With hybrid DFT (HSE06), we obtain for the (011) surface of Ag2NiGaF7 (space group Imma) (ending in F (out of 3 F) over F, 2 F, AgNi2Ga, 2 F, F, 3 F and F, from the bulk band edges) an ionization energy of 8.7 eV.

With r2SCAN+U+rVV10, we obtain for the (001) surface of Rb2MnCl4 (space group I4/mmm) (ending in Cl over Rb, from the bulk band edges) an ionization energy of 5.6 eV.

With DFT (r2SCAN), we obtain for the (110) surface of SnWO4 (space group P2_13) (top layer SnO, then O, from the bulk band edges) an ionization energy of 6.7 eV.

With r2SCAN+rVV10, we obtain for the (10-11) surface of SrMg2Sb2 (space group P-3m1) (top layer Mg, then Sb, from the bulk band edges) an ionization energy of 3.9 eV.

Calculations on the (11-1) surface of BeAs2 (space group C2/c) (top layer Be3As3, then 4 As, from the bulk band edges) with DFT (r2SCAN) yield an ionization energy of 4.8 eV.

With hybrid DFT (HSE06), we obtain for the (010) surface of Y2Ti2O7 (space group C2/m) (top layer Y, then 2 O, from the bulk band edges) an ionization energy of 6.6 eV.

Calculations on the (001) surface of bridgmanite (MgSiO3) (space group Pnma) (top layer 2 O, then O, from the bulk band edges) with hybrid DFT (HSE06) yield an ionization energy of 8.3 eV.

Calculations on the (100) surface of SrAs2O4 (space group C2) (ending in 2 As over 2 O, from the bulk band edges) with hybrid DFT (HSE06) yield an ionization energy of 6.6 eV.